Computed values

DFT-HSE06 predicts that C on O's site next to Ti on Hf's site in monoclinic HfO2 in P21/c (charge +1, spin 1/2, on the O site with 3 Hf at a mean 2.08 Å, about C1 symmetry, nucleus: O with 2 Hf at 2.01 to 2.02 Å and 1 Ti at 2.23 Å, 2.59 Å from the atom with the most spin) (remark: this charge is never the stable one) has an isotropic ¹⁷O hyperfine coupling a of -10.3 MHz, an axial ¹⁷O hyperfine coupling b (A∥ = a + 2b) of -5.69 MHz, a net spin on the atom (in its Voronoi cell) of 0.040 electrons, a net s spin on the atom (in its PAW sphere) of 0.001 electrons and a net p spin on the atom (in its PAW sphere) of 0.026 electrons.